Q: What does PET-OMat-S (machine-learned potential) give for a (101)-oriented surface of LiCuS (P4<sub>2</sub>/mmc) (9.5 Å thick film)?
A: The γ<sub>surf</sub> is 0.27 J/m2.

Q: What does GGA-PBE give for a (100)-oriented surface of HfZrNbN<sub>3</sub> (P2<sub>1</sub>/m) (16.7 Å thick film)?
A: The γ<sub>surf</sub> is 2.37 J/m2.

Task: estimate the GGA-PBE result for a (100)-oriented surface of α-tungsten disilicide (4.8 Å thick film).
Answer: γ<sub>surf</sub> 2.64 J/m2

Q: What does PET-MAD-S 1.6 (machine-learned potential) give for the (11-20) surface of SnSi3C4 (P3m1) (8.0 Å film)?
A: The γ<sub>surf</sub> is 2.16 J/m2.

Q: What does GGA-PBEsol give for a (111)-oriented surface of L12 Zr<sub>3</sub>Al (10.0 Å thick film)?
A: The γ<sub>surf</sub> is 1.90 J/m2.

Task: estimate the GGA-PBEsol result for a (10-10)-oriented surface of CdI2-type nickel ditelluride (16.6 Å thick film).
Answer: γ<sub>surf</sub> 0.63 J/m2

Task: estimate the PET-OMat-S (machine-learned potential) result for a (10-10)-oriented surface of Cs<sub>3</sub>NbAl<sub>2</sub>C<sub>3</sub> (P-62m) (5.4 Å thick film).
Answer: γ<sub>surf</sub> 0.38 J/m2

Task: estimate the GGA-PBEsol result for a (10-10)-oriented surface of InGa<sub>5</sub>As<sub>6</sub> (P31m) (18.2 Å thick film).
Answer: γ<sub>surf</sub> 0.57 J/m2

Task: estimate the GGA-PBE result for the (111) surface of Al2Ti (Fm-3m) (7.1 Å film) (remark: doubtful: the cells may differ in a second way, such as a distortion that only some of them made, so their differences needn't come from the stated change).
Answer: γ<sub>surf</sub> 0.80 J/m2

Q: What does DFT-LDA give for a (100)-oriented surface of Zr<sub>6</sub>CN<sub>5</sub> (C2/m) (9.7 Å thick film)?
A: The γ<sub>surf</sub> is 2.93 J/m2.

Q: What does DFT-LDA give for the (11-20) surface of BaSrGa3Al (P3m1) (4.4 Å film) (remark: doubtful: it includes the strain energy of another functional's geometry)?
A: The γ<sub>surf</sub> is 0.96 J/m2.

Q: What does SevenNet-0 (machine-learned potential) give for a (010)-oriented surface of ordered Zr<sub>0.5</sub>Ti<sub>0.5</sub>O<sub>2</sub> (Pc) (9.9 Å thick film)?
A: The γ<sub>surf</sub> is 0.68 J/m2.

Task: estimate the r²SCAN result for a (101)-oriented surface of Bi<sub>2</sub>O<sub>2</sub>Se (bismuth oxyselenide) (I4/mmm) (11.1 Å thick film).
Answer: γ<sub>surf</sub> 0.45 J/m2

Task: estimate the MACE-MPA-0 (machine-learned potential) result for a (11-20)-oriented surface of ordered W<sub>0.5</sub>Mo<sub>0.5</sub>N (P3m1) (5.8 Å thick film).
Answer: γ<sub>surf</sub> 1.36 J/m2

Q: What does PET-OMAD-S (machine-learned potential) give for a (001)-oriented surface of HfMo<sub>2</sub>Si<sub>6</sub> (C222) (6.5 Å thick film)?
A: The γ<sub>surf</sub> is 2.06 J/m2.

Q: What does GGA-PBEsol give for a (001)-oriented surface of B1 indium(III) nitride (18.6 Å thick film)?
A: The γ<sub>surf</sub> is 0.93 J/m2.

Task: estimate the GGA-PBE result for a (010)-oriented surface of In<sub>2</sub>AlP<sub>2</sub>Sb (Imm2) (8.5 Å thick film) (remark: doubtful: it includes the strain energy of another functional's geometry).
Answer: γ<sub>surf</sub> 0.54 J/m2

Task: estimate the GGA-PBEsol result for a (010)-oriented surface of B27 titanium monosilicide (7.3 Å thick film).
Answer: γ<sub>surf</sub> 2.19 J/m2

Task: estimate the r²SCAN result for a (100)-oriented surface of Ru<sub>3</sub>Pt (Imm2) (5.4 Å thick film) (remark: doubtful: it includes the strain energy of another functional's geometry).
Answer: γ<sub>surf</sub> 3.02 J/m2

Task: estimate the WC result for a (10-11)-oriented surface of Ga<sub>2</sub>Se<sub>3</sub> (digallium triselenide) (R-3c) (8.0 Å thick film).
Answer: γ<sub>surf</sub> -0.01 J/m2

Q: What does DFT-LDA give for a (010)-oriented surface of ordered NbAs<sub>0.5</sub>P<sub>0.5</sub> (Imm2) (3.4 Å thick film) (remark: doubtful: it includes the strain energy of another functional's geometry)?
A: The γ<sub>surf</sub> is 2.27 J/m2.

Q: What does PET-OMAD-S (machine-learned potential) give for a (100)-oriented surface of Co<sub>2</sub>NiSi<sub>6</sub> (Immm) (7.5 Å thick film)?
A: The γ<sub>surf</sub> is 1.84 J/m2.

Q: What does AM05 give for a (001)-oriented surface of CsSi (cesium monosilicide) (Cmcm) (7.8 Å thick film) (remark: doubtful: it includes the strain energy of another functional's geometry)?
A: The γ<sub>surf</sub> is 0.28 J/m2.

Q: What does SevenNet-0 (machine-learned potential) give for a (001)-oriented surface of W<sub>2</sub>MoSi<sub>6</sub> (Fmmm) (20.4 Å thick film)?
A: The γ<sub>surf</sub> is 1.30 J/m2.

Q: What does GGA-PBE give for a (010)-oriented surface of ordered NiGe<sub>0.5</sub>Si<sub>0.5</sub> (Pmn2<sub>1</sub>) (10.7 Å thick film)?
A: The γ<sub>surf</sub> is 1.64 J/m2.

Q: What does SevenNet-l3i5 (machine-learned potential) give for a (100)-oriented surface of ordered Mg<sub>0.5</sub>Zn<sub>0.5</sub>O (Pmn2<sub>1</sub>) (6.5 Å thick film)?
A: The γ<sub>surf</sub> is 1.09 J/m2.

Task: estimate the GGA-PBE result for the (11-20) surface of PbSiGe2 (P3m1) (8.5 Å film).
Answer: γ<sub>surf</sub> 0.44 J/m2

Q: What does PW91 give for the (110) surface of chalcopyrite ZnSnAs2 (I-42d) (6.2 Å film) (remark: doubtful: it includes the strain energy of another functional's geometry)?
A: The γ<sub>surf</sub> is 0.56 J/m2.

Q: What does GGA-PBE give for the (110) surface of MoB4 (Immm) (10.1 Å film) (remark: doubtful: it includes the strain energy of another functional's geometry)?
A: The γ<sub>surf</sub> is 1.98 J/m2.

Q: What does PBE+rVV10L give for a (101)-oriented surface of L10 MnGa (8.7 Å thick film) (remark: doubtful: it includes the strain energy of another functional's geometry)?
A: The γ<sub>surf</sub> is 1.59 J/m2.

Q: What does GGA-PBE give for a (110)-oriented surface of YInN<sub>2</sub> (P4/mmm) (4.8 Å thick film)?
A: The γ<sub>surf</sub> is 0.77 J/m2.

Task: estimate the optB86b-vdW result for a (11-20)-oriented surface of HT-LCO (4.2 Å thick film) (remark: doubtful: it includes the strain energy of another functional's geometry).
Answer: γ<sub>surf</sub> 2.49 J/m2